Simulation summary

Task: estimate the r2SCAN result for a gallium-for-niobium substitution (GaNb) in hexagonal niobium diboride (NbB₂) in #191.
Answer: QTAIM atomic charge q(Ga) 1.18 e, Ga magnetic moment 0 Bohr magnetons, relaxation volume -0.3 Å³, nearest Ga–B separation 2.44 Å and nearest Ga–Nb separation 3.10 Å

Q: What does r2SCAN give for a tellurium-for-arsenic substitution (TeAs) in gallium arsenide (GaAs) (q = +1)?
A: The q_Bader(Ga) averaged over 4 atoms 2.7 Å from the defect center is 0.65 e, the q_Bader(As) averaged over 2 atoms 4.0 Å from the defect center is -0.66 e and the q_Bader(As) averaged over 9 atoms 4.1 Å from the defect center is -0.66 e.

Task: estimate the r2SCAN result for (111) cleavage with Ga replacing Ir atoms at the fracture plane in cubic iridium (Ir) in #225 (gallium sheet concentration 3.91/nm², equivalent to 1 in every 4 primitive planar cells, neutral supercell, split at an interlayer distance of 2.22 Å and then relaxed, Ga on the exposed face).
Answer: QTAIM atomic charge q(Ga) 0.73 e, nearest Ga–Ir separation 2.73 Å and height of gallium relative to the outermost substrate atom 0.26 Å

Q: What does r²SCAN on r²SCAN+rVV10 geometries give for a Ga atom (bonded to 3 Cl, and to O of the surface) of intact adsorbed GaCl3 on silicon (100) surface (2×1) whose dimers each carry one hydrogen atom and one OH group, with all the groups on the same side of the row (surface coverage 0.85 nm⁻²) (remark: the surface is metastable, as it has a lower form)?
A: The Bader charge on Ga in the ground state is 1.67 e, the net Bader charge of the core-ionized gallium atom, core-hole charge included is 1.97 e and the core-hole-induced increase in the adsorbate's Bader electron count (overestimates CT) is 0.20.

Q: What does r2SCAN give for interstitial Ga in V2N in P-31m?
A: The QTAIM atomic charge q(Ga) is -0.99 e, the Ga magnetic moment is 0 Bohr magnetons, the relaxation volume is 17.5 Å³ and the nearest Ga–V separation is 2.20 Å.

Task: estimate the r2SCAN result for a beryllium-for-gallium substitution (BeGa) in CuAu-type In₀.₅Ga₀.₅As (In and Ga in alternate (001) planes (the real alloy is mostly random), charge -1, atom: Ga with 4 As at 2.47 to 2.49 Å, 4.1 Å from the defect).
Answer: ground-state Bader charge of Ga 0.68 e and shift in the QTAIM atomic charge of Ga from its value in the defect-free crystal 0.00 e